Formula; Space group; Case; Theory; Remark; Specific surface energy [J/m2]
AuZr15O32; I-42m; (101) surface; r2SCAN; -; 1.41
YAgSn; P6_3mc; (0001) facet; r2SCAN+rVV10; -; 1.43
PbSbO2I; Cmcm; (1 3 0) facet; r2SCAN+rVV10; -; 0.38
MgAu2O4; I4_1/amd; (0 0 1) facet; r2SCAN+U+rVV10; -; 0.73
MgAl(HAsO4)(AsO4)·2H2O; P2_1; (1 0 -2) facet; r2SCAN+rVV10; -; 0.68
La4CoO8; Cmmm; (131) surface; r2SCAN; -; 0.83
BaSn2O5; Pnma; (0 1 1) facet; r2SCAN; -; 0.89
double perovskite Ba2MnWO6; Fm-3m; (3 3 1) facet; r2SCAN+U; may be polar; 1.14
LiRu3Al4; Pmmm; (0 1 1) facet; r2SCAN; -; 2.01
Zn8Ti7NbF48; R-3; (0001) facet; r2SCAN; -; 0.42
Lu7Y8RuO16(O2)8; Cm; (20-1) surface; r2SCAN; -; 1.11
Zr6Pb2O; P4/mnc; (101) surface; r2SCAN; -; 1.06
Sc2AgAl; P4/mmm; (0 0 1) facet; r2SCAN+rVV10; -; 1.62
Pr2Sn3Bi; Cmmm; (0 1 0) facet; r2SCAN; -; 0.61
Nb3Sb2Te5; Pm-3m; (1 1 0) facet; r2SCAN; may be polar; 0.82
Cu3Au-type Pt3In; -; (2 2 1) facet; r2SCAN; -; 1.57
CaLaGa3O7; Cmm2; (2 2 1) facet; r2SCAN; -; 1.08
ZrVMo; Imma; (0 0 1) facet; r2SCAN; -; 2.47
Lu7Y8CuO16(O2)8; P1; (03-2) surface; r2SCAN; -; 1.00
KPt6TlB2; P6/mmm; (10-12) facet; r2SCAN+rVV10; perhaps lowered by a distortion; 1.28
ZnSiSb2; I-42d; (1 0 1) facet; r2SCAN; may be polar; 0.73
Sr3SnH2; Cmcm; (2 2 1) facet; r2SCAN; -; 0.55
L12 Pd3Sn; -; (2 1 1) facet; PBEsol; -; 1.64
GdPd3; Pm-3m; (1 0 0) facet; r2SCAN; -; 1.65
alpha-Ti3AlC2; -; (0001) facet; r2SCAN; -; 2.12
Zr2Ge; P-62m; (30-31) facet; r2SCAN; -; 2.00
Ti2MoPd; P4/mmm; (1 0 2) facet; r2SCAN+rVV10; -; 2.50
BaSi; Cmcm; (010) surface; r2SCAN; -; 0.30
B2 ZrPd; -; (1 1 0) facet; LDA; -; 1.66
ScPt2Sn; Fm-3m; (1 1 1) facet; r2SCAN; -; 1.03
Mn2Ru3Ga4; P-3m1; (10-12) facet; r2SCAN; -; 1.45
TiSn2O6; P42/mnm; (110) surface; r2SCAN; -; 1.04